DFT results

rhombohedral TiTaC₂(112̄0) surface (R3̄m, #166), 7.7 Å film by DFT-PBEsol -> surface energy 3.80 J/m²
β-AgMgSb (P4/nmm), neutral Mg-on-Ag antisite, 24-atom cell, from the pure elements by PET-OMAD-S (machine-learned potential) -> formation energy -0.45 eV